{"formula": "amorphous InGaZnO4 with a low mass density of 5.24 g cm⁻³", "case": "Zn atom (bonded to 4 O; to 5 O without the defect; 2.65 Å from the defect) at an O vacancy holding one H (charge +1; as H on metal; the missing O was bonded to 2 Ga and 1 Zn; nearest metals Ga at 1.9 Å, Zn at 2.7 Å, Ga at 3.1 Å, Zn at 3.2 Å and Ga at 3.3 Å)", "xc": "LAK on r²SCAN geometries", "remark": "such values missed their lab check; a learned potential made the glass", "zinc-67 quadrupolar coupling C_Q [MHz]": 16.1}